Simulation summary

DFT (LDA) gives the Sn2SiC(11-20) surface (R3m, rhombohedral) (film 3.8 angstroms in thickness) a nearest-neighbor distance averaged over all atoms of 2.042 Å, a distance between the top and bottom atomic planes of the slab of 3.188 Å and a separation of the closest pair of atoms of 1.767 Å.
DFT-PBEsol predicts that the (001) surface of cobalt monoboride (CoB) (Pnma, orthorhombic) (film 5.8 angstroms in thickness) has a nearest-neighbor distance averaged over all atoms of 1.886 Å, a distance between the top and bottom atomic planes of the slab of 4.577 Å and a separation of the closest pair of atoms of 1.726 Å.
DFT-PBEsol gives the (11-20) surface of VNbC2 (P-6m2) (6.1 Å film) a nearest-neighbor distance averaged over all atoms of 1.919 Å, a distance between the top and bottom atomic planes of the slab of 4.623 Å and a separation of the closest pair of atoms of 1.498 Å.
DFT-PBEsol gives the (10-11) surface of Fe2Ni (P-3m1) (5.9 Å film) a nearest-neighbor distance averaged over all atoms of 2.388 Å, a distance between the top and bottom atomic planes of the slab of 3.973 Å and a separation of the closest pair of atoms of 2.382 Å.
DFT-PBEsol gives the Ga3SbS4(100) surface (I4/mmm, tetragonal) (film 8.1 angstroms in thickness) a nearest-neighbor distance averaged over all atoms of 2.564 Å, a distance between the top and bottom atomic planes of the slab of 5.519 Å and a separation of the closest pair of atoms of 2.494 Å.
DFT (LDA) predicts that the (010) surface of PdPTe (Cm) (7.3 Å film) has a nearest-neighbor distance averaged over all atoms of 2.365 Å, a distance between the top and bottom atomic planes of the slab of 6.626 Å and a separation of the closest pair of atoms of 2.301 Å.
DFT-PBE predicts that the (11-20) surface of AgIn (P-6m2) (9.7 Å film) has a nearest-neighbor distance averaged over all atoms of 2.878 Å, a distance between the top and bottom atomic planes of the slab of 8.534 Å and a separation of the closest pair of atoms of 2.840 Å.
DFT-PBE gives the ordered In0.5Ga0.5Sb(11-20) surface (P3m1, trigonal) (film 9.1 angstroms in thickness) a nearest-neighbor distance averaged over all atoms of 2.724 Å, a distance between the top and bottom atomic planes of the slab of 7.627 Å and a separation of the closest pair of atoms of 2.655 Å.